{"formula": "zinc-blende GaAs", "case": "nearest-neighbor S_As–V_Ga pair", "xc": "HSE06", "defect magnetic moment μ in the q = -1 state [Bohr magnetons]": 1, "defect magnetic moment μ in the q = -2 state [Bohr magnetons]": 0}
{"formula": "Zr2PTe2", "sg": "R-3m", "xc": "r²SCAN+rVV10", "lattice strain on going from bulk to free-standing monolayer [%]": 0.0, "stacking period per layer in the parent crystal [angstrom]": 9.88, "shortest interlayer contact [angstrom]": 3.92}
{"formula": "Fe₆ZrGe₄", "sg": "R3̄m, rhombohedral", "case": "(011̄2) facet, Ge termination above 2 Fe", "xc": "r2SCAN", "local magnetic moment of the topmost Fe atoms [Bohr magnetons]": 2.92}
{"formula": "Ba2CoSi2O7", "sg": "C2/c", "case": "(110) surface, ending in O over O and Si, from the bulk band edges", "xc": "r²SCAN+U", "IP [eV]": 5.29}
{"formula": "Zr₃GeO₈", "sg": "I4̄2m, tetragonal", "case": "Ni_Zr center, Wyckoff position 4d (0, 0.5, 0.25)", "xc": "HSE06", "remark": "further charges may be stable", "ZPL (e⁻ capture at q = -1) [eV]": 3.96, "reorganization energy for electron capture by the q = -1 defect [eV]": 1.18, "mean energy of the phonons coupled to electron capture by a center of charge -1 [meV]": 69, "lower-bound estimate of the Huang–Rhys parameter S for electron trapping in charge state -1": 17.0, "classical barrier height E_b for radiationless electron capture at defect charge -1 [eV]": 1.64, "emission peak energy for radiative electron capture in charge state -1 [eV]": 2.78}
{"formula": "Ta₃LaSr₂O₁₁", "sg": "Immm, orthorhombic", "case": "neutral V_O center, Wyckoff 4j, x = 0.5, y = 0, z = 0.12, oxygen-rich growth", "xc": "r2SCAN", "formation energy before relaxation [eV]": 6.54, "total magnetic moment change ΔM [Bohr magnetons]": 0.0}
{"formula": "Si₀.₀₂₆Mo₀.₉₇₄S₂", "sg": "R3m, rhombohedral", "case": "disordered solid solution", "xc": "r²SCAN+rVV10", "remark": "The semilocal gap was 0.09 eV narrower at other k-points than at the end members' valleys, so the gap is too wide by about that", "E_form [eV atom⁻¹]": -0.95}
{"formula": "Mn₄OF₆", "sg": "P4₂/nmc, tetragonal", "case": "(100) facet, Mn₂OF₂ termination above 2 F, from the bulk band edges", "xc": "r²SCAN+U", "electron affinity (EA) [eV]": 2.25}